Computed values

Compound & Space group & Case & Method & ¹⁷O HFC principal value A$_{ii}$ (lowest in magnitude) [MHz] & Oxygen-17 hyperfine interaction tensor eigenvalue with the middle absolute value [MHz] & Principal component of A(¹⁷O) with the largest absolute value [MHz] & Core contribution to the ¹⁷O Fermi contact term [MHz] \\
\hline
low quartz (silicon dioxide) & - & Ag-on-Si substitution, charge -2, spin 1/2, about C2 symmetry, nucleus: O with 2 Si at 1.59 to 1.64 Å, 4.67 Å from the atom with the most spin, mean of 2 alike & hybrid DFT (HSE06) & -2.72 & -2.80 & -4.39 & 0.32 \\
monoclinic hafnia & P2$_1$/c & W-on-Hf substitution, charge +1, spin 1/2, about C1 symmetry, nucleus: O with 1 W at 2.08 Å and 3 Hf at 2.19 to 2.31 Å, 2.08 Å from the atom with the most spin, mean of 2 alike & hybrid DFT (HSE06) & 5.23 & 6.80 & -11.3 & 2.57 \\